Calculated properties

RbLuS2 (P63/mmc), lattice parameters set to RbScS2 values; DFT-HSE06; lowest zone-center optical phonon frequency (negative if imaginary) 40.91 cm-1
TaWRu4Ir2 (C2/m); PET-MAD-S 1.6 (machine-learned potential); lowest zone-center optical phonon frequency (negative if imaginary) 54.37 cm-1
TiGe (P4/mmm); rev-vdW-DF2; lowest zone-center optical phonon frequency (negative if imaginary) 136.5 cm-1
RbKAgAs (P21/m); r2SCAN+D3(BJ)-ATM; lowest zone-center optical phonon frequency (negative if imaginary) 60.00 cm-1; one-third of the trace of the high-frequency dielectric tensor 6.102; orientationally averaged refractive index in the long-wavelength limit 2.470